Computed values

LaPtO3 [Pbcm] by r2SCAN -> hole effective mass along b 2.9 mₑ, hole mass parallel to the c-axis 5.9 mₑ, effective mass of holes in the a direction 42 mₑ